DFT results

We ran HSE06 ΔSCF on r²SCAN+rVV10 geometries on an N atom (in C8H14HfNO; bonded to 2 C and Hf) of the adsorbed product of the step O-Hf(C5H5)(NMe2)2* + MeOH → O-Hf(C5H5)(NMe2)(OMe)* + HNMe2 (earlier: HfCp(NMe2)3 binds at O-H and loses NMe2 as HNMe2) on α-cristobalite SiO2(101) surface with 4.9 single silanol groups per nm² (coverage 0.61 per nm²) (remark: not checked against measurements; the product may have lower forms) and found that its XPS N 1s chemical shift referenced to N bonded to 2 C and one Hf in gaseous tris(dimethylamido)cyclopentadienylhafnium is 0.24 eV.